TlGaCl3F3 (space group P1)
functional: r²SCAN+D3(BJ)-ATM
remark: doubtful: it includes the strain energy of another functional's geometry
formation energy referenced to the R-3 phases of TlGaF6 and TlGaCl6: 35.17 meV atom⁻¹

TlGaCl2F4 (space group C2/m)
functional: rev-vdW-DF2
remark: doubtful: it includes the strain energy of another functional's geometry
formation energy referenced to the R-3 phases of TlGaF6 and TlGaCl6: 8.621 meV atom⁻¹